Computed values

Compound  Space group  experiment  Method  Remark  Formation energy [eV/atom]
GdCoPbSi2  Aem2  -  r²SCAN  doubtful: it includes the strain energy of another functional's geometry  -0.30
RuInS4  P2_1/c  -  MACE-MPA-0 (machine-learned potential)  -  -0.27
Ba4Ni  Fdd2  -  PBEsol  -  0.02
Sr2Cu2Al  R-3m  -  r²SCAN  -  -0.19
TaIr2  Fd-3m  -  HSE06  doubtful: it includes the strain energy of another functional's geometry  -0.27
Nb4Ag  I4/m  -  SevenNet-l3i5 (machine-learned potential)  -  0.20
YLa3O6  R-3  -  MACE-MPA-0 (machine-learned potential)  -  -3.54
MgVPO6  Cm  -  HSE06  -  -2.45
Hg2Pb3SnS6  P3m1  -  PBEsol  -  -0.37
W4NbMo5  P4/mmm  -  LDA  doubtful: it includes the strain energy of another functional's geometry  -0.03
BaIrGa2  P6_3/mmc  -  HSE06  doubtful: it includes the strain energy of another functional's geometry  -0.58
Ta4NbMo5  P4/mmm  -  SCAN  doubtful: it includes the strain energy of another functional's geometry  -0.19
MgGa2Te4  P-42m  -  LDA  doubtful: it includes the strain energy of another functional's geometry  -0.40
Zr3Au3Zn3Al2Ga  P-1  -  PET-OMat-S (machine-learned potential)  -  -0.45
Ti5Ir3Ga2  P3m1  -  PBEsol  -  -0.35
K3TeO4F  P-43m  -  r²SCAN  -  -1.86
Ga2Al2N3P  R3m  -  HSE06  doubtful: it includes the strain energy of another functional's geometry  -0.73
EuAg4Sn  F-43m  -  r²SCAN  -  -0.26
calcium hafnate  R-3  CaHfO3 (Pnma): formation enthalpy -433 kcal/mol (298 K)  MACE-MPA-0 (machine-learned potential)  -  -3.54
platinum manganese  Amm2  -  PBEsol  not the ground state  -0.11
NbRh2  I4/mmm  -  MACE-MPA-0 (machine-learned potential)  -  -0.29
Cu2YMnSe4  I-42m  -  AM05  doubtful: it includes the strain energy of another functional's geometry  -0.59
V7Ge  Pm-3  -  HSE06  -  -0.25
Pt4NiCu5  P4/mmm  -  OFR2  doubtful: it includes the strain energy of another functional's geometry  -0.08